First-principles data

compound & case & functional & remark & result \\
\hline
reaction CuH* + H* → Cu* + H2* on Al/Cu-terminated θ-CuAl2(101) & - & harmonic transition-state theory on RPBE//rev-vdW-DF2 & the saddle is only one stage's, and another may be higher; DFT didn't follow the whole path & log10 of the forward reaction rate per site in s⁻¹ at unit coverages and 200 °C 2.9; log10 of the forward reaction rate per site in s⁻¹ at unit coverages and 300 °C 4.8; log10 of the forward reaction rate per site in s⁻¹ at unit coverages and 400 °C 6.1; log10 of the reverse rate constant in s⁻¹ at 300 °C, per site at unit coverages 2.8 \\
fluorite CeO$_2$ & Sc atom occupying a Ce lattice site, total magnetic moment 1 μB for q = 0 and 0 μB for q = -1 & r2SCAN & from an extrapolated curve; such barriers missed their lab check, and real ones can be far lower & ΔE$_b$ for e⁻ capture (Marcus), initial charge state 0 0.36 eV; classical thermal barrier for hole capture from the 1D configuration-coordinate model, starting charge state -1 0.10 eV; ΔE$_b$ for h⁺ capture (Marcus), initial charge state -1 0.14 eV \\
OH/H-terminated Si$_{0.5}$Ge$_{0.5}$(100) (OH on Si and H on Ge of each dimer, alternating sides along the row) & N atom (in F2N; bonded to 2 F, and to Ge of the surface) of reacted NF3 (split into F2N (on Ge) and F (on Si)), areal coverage of 0.82 per square nanometer & HSE06 ΔSCF on r2SCAN+rVV10 geometries & not checked against measurements; one random arrangement of the alloy; other products may be lower; less sure, as electrons probably drifted into a level that the hole pulls down & ΔE$_B$(N 1s) relative to N bound to 3 F in NF$_3$(g) -7.92 eV \\
Si–N bond cleavage by H$_3$PO$_4$ together with H$_3$O⁺ in the silicon nitride cluster model Si(NH$_2$)$_2$(OH)-N(SiH$_3$)$_2$ in aqueous solution & explicit solvation by 3 extra waters, 1 molar etchant in preassociated form, associative channel & ωB97M-V/C-PCM//B3LYP-D4 & this method missed its lab check & Gibbs free energy of the fourth transition state (H transfer) relative to the separated reactants at 25 °C -22.8 kJ mol⁻¹; relative Gibbs energy of intermediate 4 (adduct, 25 °C, separated reactants taken as zero) -69.0 kJ mol⁻¹; free-energy difference at 25 °C (fifth transition state, with Si–N cleavage, minus separated reactants) -51.3 kJ mol⁻¹; relative free energy of the product complex (PC) at 25 °C, with the sum of the isolated reactants set to zero -108.1 kJ mol⁻¹ \\